r2SCAN+rVV10 gives tetragonal SnAs (I4mm) a DOS-weighted average of E − E_F over occupied As 4p states of -3.38 eV.

r2SCAN meta-GGA gives FePd4PtP (P4/mmm) a rigidity modulus of 73.3 GPa, a Young's modulus (Y) of 196 GPa, a Poisson's ratio of 0.33, a density of 11.4 g/cm^3, a modulus of hydrostatic compression of 195 GPa and an elastic anisotropy (universal index) of 0.50.

HSE06 hybrid DFT gives Sr3Mn2RhO9 (P-3m1) a magnitude of the largest Mn magnetic moment within atomic spheres of 2.58 Bohr magnetons and a magnitude of the largest Rh magnetic moment within atomic spheres of 0.61 Bohr magnetons.

r2SCAN+U+rVV10 predicts that tetragonal NaTl2MnCl6 (I4/m) has a cell volume per atom of 25.1 Å^3/atom.